{"formula": "monoclinic ordered CoNiSi0.5Ge0.5", "sg": "Pm", "xc": "DFT-r2SCAN", "density of states N(E) averaged over approximately E_F ± 0.4 eV [states/eV per atom]": 0.533, "spin polarization ratio near the Fermi energy [%]": -30.23, "largest on-site spin moment [μ_B]": 1.274}
{"formula": "orthorhombic ordered Ta0.2Nb0.8N", "sg": "Amm2", "xc": "optB86b-vdW", "density of states N(E) averaged over approximately E_F ± 0.4 eV [states/eV per atom]": 0.145}
{"formula": "tetragonal Ta8BC3", "sg": "P422", "xc": "DFT-PBEsol", "density of states N(E) averaged over approximately E_F ± 0.4 eV [states/eV per atom]": 0.425, "polycrystalline shear modulus in the Voigt-Reuss-Hill approximation [GPa]": 158.7, "aggregate Young's modulus Y (VRH) [GPa]": 400.8, "maximum phonon frequency at Γ (simulation cell) [cm^-1]": 566.5, "alloy formation enthalpy from the I4/mcm parent compounds Ta2B and Ta2C [meV atom⁻¹]": -0.901, "VRH Poisson's ratio": 0.263}
{"formula": "monoclinic NbMo3S3Se5", "sg": "Pm", "xc": "LDA+SOC", "remark": "doubtful", "density of states N(E) averaged over approximately E_F ± 0.4 eV [states/eV per atom]": 0.265}